Calculated properties

compound  system  method  remark  result
gaseous SiCpMe2  name: (cyclopentadienyl)dimethylsilicon  G0W0@ωB97X-D3(BJ)//ωB97X-D3(BJ)  not checked against measurements  binding energy of occupied level 19 (counted from the highest, with levels of like energy grouped) 22.1 eV; binding energy of occupied level 20 (counted from the highest, with levels of like energy grouped) 22.4 eV; binding energy of occupied level 21 (counted from the highest, with levels of like energy grouped) 22.8 eV; binding energy of occupied level 22 (counted from the highest, with levels of like energy grouped) 26.4 eV
gaseous CuCp(C2Me2)  name: (2-butyne)(cyclopentadienyl)copper  G0W0@ωB97X-D3(BJ)//ωB97X-D3(BJ)  not checked against measurements  binding energy of occupied level 19 (counted from the highest, with levels of like energy grouped) 22.5 eV; binding energy of occupied level 20 (counted from the highest, with levels of like energy grouped) 24.2 eV; binding energy of occupied level 21 (counted from the highest, with levels of like energy grouped) 25.5 eV; binding energy of occupied level 22 (counted from the highest, with levels of like energy grouped) 26.1 eV
gaseous RuCp(CO)2  name: dicarbonyl(cyclopentadienyl)ruthenium  G0W0@ωB97X-D3(BJ)//ωB97X-D3(BJ)  not checked against measurements  binding energy of occupied level 19 (counted from the highest, with levels of like energy grouped) 18.4 eV; binding energy of occupied level 20 (counted from the highest, with levels of like energy grouped) 18.5 eV; binding energy of occupied level 21 (counted from the highest, with levels of like energy grouped) 18.5 eV; binding energy of occupied level 22 (counted from the highest, with levels of like energy grouped) 23.1 eV; binding energy of occupied level 23 (counted from the highest, with levels of like energy grouped) 27.4 eV; binding energy of occupied level 24 (counted from the highest, with levels of like energy grouped) 34.0 eV
gaseous MoEtCl4  name: tetrachloro(ethyl)molybdenum  G0W0@ωB97X-D3(BJ)//ωB97X-D3(BJ)  not checked against measurements  binding energy of occupied level 19 (counted from the highest, with levels of like energy grouped) 21.3 eV; binding energy of occupied level 20 (counted from the highest, with levels of like energy grouped) 24.4 eV; binding energy of occupied level 21 (counted from the highest, with levels of like energy grouped) 24.8 eV; binding energy of occupied level 22 (counted from the highest, with levels of like energy grouped) 24.9 eV; binding energy of occupied level 23 (counted from the highest, with levels of like energy grouped) 24.9 eV; binding energy of occupied level 24 (counted from the highest, with levels of like energy grouped) 25.4 eV
gaseous CuCl(vtms)  name: chloro(vinyltrimethylsilane)copper  G0W0@ωB97X-D3(BJ)//ωB97X-D3(BJ)  not checked against measurements  binding energy of occupied level 19 (counted from the highest, with levels of like energy grouped) 22.4 eV; binding energy of occupied level 20 (counted from the highest, with levels of like energy grouped) 22.7 eV; binding energy of occupied level 21 (counted from the highest, with levels of like energy grouped) 23.4 eV; binding energy of occupied level 22 (counted from the highest, with levels of like energy grouped) 25.4 eV